Computed values

| compound | symmetry | case | theory | remark | gallium-69 contact hyperfine constant [MHz] | ⁶⁹Ga anisotropic hyperfine parameter b (A∥ = a + 2b) [MHz] |
|---|---|---|---|---|---|---|
| wurtzite GaN | - | complex formed by H at an interstitial site and Li at the Ga position, charge 0, spin 1/2, about Cs symmetry, nucleus: Ga with 4 N at 1.94 to 1.95 Å, 4.76 Å from the atom with the most spin, mean of 2 alike | r²SCAN on HSE06 geometries | the isotropic part lacks core polarization; in a test radical the isotropic part was over 25% off the all-electron value | -11.0 | 2.18 |
| zinc-blende GaP | - | complex formed by a vacancy on the P sublattice and N at the P position, charge 0, spin 1/2, about C1 symmetry, nucleus: Ga with 1 N at 2.03 Å and 3 P at 2.38 to 2.40 Å, 3.39 Å from the atom with the most spin | r²SCAN on HSE06 geometries | this charge is never the stable one; the isotropic part lacks core polarization; in a test radical the isotropic part was over 25% off the all-electron value | 95.4 | 4.88 |
| β-Ga2O3 | C2/m | Li on Ga's site next to interstitial H, charge +1, spin 1, on the Ga site with 4 O at a mean 1.84 Å, about Cs symmetry, nucleus: Ga with 4 O at 1.82 to 1.85 Å, 3.25 Å from the atom with the most spin | r²SCAN on HSE06 geometries | the isotropic part lacks core polarization; in a test radical the isotropic part was over 25% off the all-electron value | -27.2 | 0.59 |
| zinc-blende GaAs | F-43m | complex formed by O at the As position and a Ga-on-As antisite, charge 0, spin 1/2, about C1 symmetry, nucleus: Ga with 3 As at 2.46 to 2.50 Å and 1 Ga at 2.49 Å, 2.49 Å from the atom with the most spin | HSE06 hybrid DFT | the isotropic part lacks core polarization | 296 | 24.8 |